Calculated properties

[transition-state theory on ωB97M-V//PBE0-D3(BJ)] gas-phase reaction GeH3F → GeH2 + HF (remark: not checked against measurements): log10 k∞ (s⁻¹) at 200 °C = -14.0, log10 k∞ (s⁻¹) at 300 °C = -9.1, log10 k∞ (s⁻¹) at 400 °C = -5.6
[transition-state theory on ωB97M-V//PBE0-D3(BJ)] the gas-phase reaction GeMe3(OMe) → GeHMe3 + HCHO (remark: not checked against measurements): log10 k∞ (s⁻¹) at 200 °C = -16.9, log10 k∞ (s⁻¹) at 300 °C = -11.6, log10 k∞ (s⁻¹) at 400 °C = -8.0
[transition-state theory on ωB97M(2)//PBE0-D3(BJ)] gas-phase reaction AlH2(hmds) → AlH + SiMe3(NHSiMe3), hmds: bis(trimethylsilyl)amido (remark: not checked against measurements): log10 k∞ (s⁻¹) at 200 °C = -19.8, log10 k∞ (s⁻¹) at 300 °C = -13.9, log10 k∞ (s⁻¹) at 400 °C = -9.8
[transition-state theory on ωB97M-V//PBE0-D3(BJ)] gas-phase reaction Cd(NEt2)2 → CdH(NEt2) + EtN=CHMe (remark: not checked against measurements): log10 k∞ (s⁻¹) at 200 °C = -6.4, log10 k∞ (s⁻¹) at 300 °C = -2.9, log10 k∞ (s⁻¹) at 400 °C = -0.5
[transition-state theory on r²SCAN-D4//PBE0-D3(BJ)] gas-phase reaction GeH3(NEt2) → GeH4 + EtN=CHMe (remark: not checked against measurements): log10 k∞ (s⁻¹) at 200 °C = -18.8, log10 k∞ (s⁻¹) at 300 °C = -13.1, log10 k∞ (s⁻¹) at 400 °C = -9.1
[transition-state theory on ωB97M(2)//PBE0-D3(BJ)] gas-phase reaction In(iPr)3 → InH(iPr)2 + propene (remark: not checked against measurements): log10 k∞ (s⁻¹) at 200 °C = -3.7, log10 k∞ (s⁻¹) at 300 °C = -0.9, log10 k∞ (s⁻¹) at 400 °C = 1.1
[transition-state theory on PBE0-D3(BJ)] gas-phase reaction InH2Et → InH + C2H6 (remark: not checked against measurements): log10 k∞ (s⁻¹) at 200 °C = -11.3, log10 k∞ (s⁻¹) at 300 °C = -7.0, log10 k∞ (s⁻¹) at 400 °C = -3.9
[transition-state theory on PBE0-D3(BJ)] the gas-phase reaction TiCl3(NMe2) → TiHCl3 + MeN=CH2 (remark: not checked against measurements; the saddle lies below the separated products): log10 k∞ (s⁻¹) at 200 °C = -11.5, log10 k∞ (s⁻¹) at 300 °C = -7.2, log10 k∞ (s⁻¹) at 400 °C = -4.1
[transition-state theory on r²SCAN-D4//PBE0-D3(BJ)] the gas-phase reaction GaH2(NCO) → GaH + HNCO (remark: not checked against measurements): log10 k∞ (s⁻¹) at 200 °C = -11.5, log10 k∞ (s⁻¹) at 300 °C = -7.1, log10 k∞ (s⁻¹) at 400 °C = -4.0
[transition-state theory on CCSD(T)//PBE0-D3(BJ)] gas-phase reaction SeH(SMe) → Se + MeSH (remark: not checked against measurements; the saddle lies below the separated products; the products need a change of spin): log10 k∞ (s⁻¹) at 200 °C = -3.7, log10 k∞ (s⁻¹) at 300 °C = -0.4, log10 k∞ (s⁻¹) at 400 °C = 1.9
[transition-state theory on r²SCAN-D4//PBE0-D3(BJ)] gas-phase reaction SnH3I → SnH2 + HI (remark: not checked against measurements; the saddle lies below the separated products): log10 k∞ (s⁻¹) at 200 °C = -4.0, log10 k∞ (s⁻¹) at 300 °C = -0.5, log10 k∞ (s⁻¹) at 400 °C = 1.6
[transition-state theory on r²SCAN-D4//PBE0-D3(BJ)] the gas-phase reaction SnMe(NMe2)3 → SnHMe(NMe2)2 + MeN=CH2 (remark: not checked against measurements): log10 k∞ (s⁻¹) at 200 °C = -10.6, log10 k∞ (s⁻¹) at 300 °C = -6.4, log10 k∞ (s⁻¹) at 400 °C = -3.4